{"formula": "Nb2NiB2", "sg": "Cmmm, #65", "xc": "r²SCAN", "average Bader charge of Nb [e]": 1.28, "average Bader charge of Ni [e]": -0.67, "average Bader charge of B [e]": -0.94}
{"formula": "MgRhIrZn", "sg": "F-43m, #216", "xc": "r²SCAN", "average Bader charge of Mg [e]": 1.61, "average Bader charge of Rh [e]": -0.76, "average Bader charge of Ir [e]": -1.30, "average Bader charge of Zn [e]": 0.45}